DFT results

AlTiN2 (I41/amd), interstitial Br diffusion, Br on the N site with that N atom displaced, fastest direction, in the (001) plane, 1 bar each of HBr and H2, dilute limit, no compound formation | RPBE + harmonic transition-state theory on rescaled r2SCAN geometries and vibrations (remark: not checked against measurements; the small cell strains the interstitial, raising its energy; the small cell strains the saddle, raising its energy; one saddle of the network is mostly a move of host atoms, with an assumed prefactor; a lower path may have been missed) | log10 of the permeability in atoms/(m s) (100 °C) -168.9 | log10 of the permeability in atoms/(m s) (400 °C) -86.5 | log10 of the permeability in atoms/(m s) (800 °C) -48.2
vanadium disilicide (VSi2) (P6222), interstitial F diffusion, along the [001] axis of most rapid transport, exposed to HF and H2 at 1 bar each, treated as a dilute solid solution with no compound precipitation | RPBE + harmonic transition-state theory on rescaled r2SCAN geometries and vibrations (remark: not checked against measurements; reaching this path from the most stable site may cost more) | log10 of the permeability in atoms/(m s) (100 °C) -48.3 | log10 of the permeability in atoms/(m s) (400 °C) -18.9 | log10 of the permeability in atoms/(m s) (800 °C) -5.2
PtAl2 (Fm-3m), C migration by the interstitial mechanism, at rest C takes a site of Pt and pushes that atom out, under 1 bar each of CH4 and H2, as if the solution stayed dilute and no compound formed | r2SCAN + harmonic transition-state theory (remark: not checked against measurements; the lowest interstitial has a host atom off its site, which may take a high barrier to reach; in the undisturbed crystal it would dissolve less, bind to vacancies more strongly and perhaps move faster) | log10 of the permeability in atoms/(m s) (100 °C) -35.4 | log10 of the permeability in atoms/(m s) (400 °C) -7.0 | log10 of the permeability in atoms/(m s) (800 °C) 6.4
niobium diboride (NbB2) (P6/mmm), interstitial Cl diffusion, along the [001] axis of most rapid transport, exposed to HCl and H2 at 1 bar each, treated as a dilute solid solution with no compound precipitation | RPBE + harmonic transition-state theory on rescaled r2SCAN geometries and vibrations (remark: not checked against measurements; the real crystal is probably full of vacancies, unlike this ideal one; the small cell strains the interstitial, raising its energy; the small cell strains the saddle, raising its energy) | log10 of the permeability in atoms/(m s) (100 °C) -157.8 | log10 of the permeability in atoms/(m s) (400 °C) -79.8 | log10 of the permeability in atoms/(m s) (800 °C) -43.7
elemental tantalum (Ta) (Im-3m), interstitial S diffusion, p(S2) = 1 bar, dilute-solution approximation, compound formation neglected | RPBE + harmonic transition-state theory on rescaled r2SCAN geometries and vibrations (remark: not checked against measurements) | log10 of the permeability in atoms/(m s) (800 °C) 14.1
Ti5Si3 (P63/mcm), Br migration by the interstitial mechanism, in the fastest direction, along [001], under 1 bar each of HBr and H2, as if the solution stayed dilute and no compound formed | PBEsol + harmonic transition-state theory on rescaled r2SCAN geometries and vibrations (remark: not checked against measurements; one saddle of the network is mostly a move of host atoms, with an assumed prefactor) | log10 of the permeability in atoms/(m s) (100 °C) -20.3 | log10 of the permeability in atoms/(m s) (400 °C) -4.1 | log10 of the permeability in atoms/(m s) (800 °C) 3.4
wolfram (W) (Pm-3n), interstitial S diffusion, p(S2) = 1 bar, dilute-solution approximation, compound formation neglected | r2SCAN+rVV10 + harmonic transition-state theory on rescaled r2SCAN geometries and vibrations (remark: not checked against measurements) | log10 of the permeability in atoms/(m s) (100 °C) -38.9 | log10 of the permeability in atoms/(m s) (400 °C) -13.8 | log10 of the permeability in atoms/(m s) (800 °C) -2.2
tungsten mononitride (WN) (Pm-3m), interstitial F diffusion, F replacing N at rest, the N atom kicked out, gas reference F2 at 1 bar, dilute, no compounds formed | RPBE + harmonic transition-state theory on rescaled r2SCAN geometries and vibrations (remark: not checked against measurements; the lowest interstitial has a host atom off its site, which may take a high barrier to reach; in the undisturbed crystal it would dissolve less, bind to vacancies much more strongly and perhaps move faster; a lower path may have been missed; reaching this path from the most stable site may cost more) | log10 of the permeability in atoms/(m s) (800 °C) -0.2